{"compound": "P63mc AlN containing 1.3×10²¹ cm⁻³ of P_N substitutional defects (2.78% of N sites)", "system": "periodically repeated neutral impurity with 3m point symmetry, at the pure host's r2SCAN lattice constants", "method": "DFT-r2SCAN", "remark": "not checked against measurements", "average P nearest-neighbor distance [Å]": 2.175, "smallest first-neighbour distance around phosphorus [Å]": 2.163, "length of the longest bond between phosphorus and its nearest neighbours [Å]": 2.211, "P offset from the regular lattice position [Å]": 0.05, "mean nearest-neighbour distance at the substitution site in the pristine host [Å]": 1.891}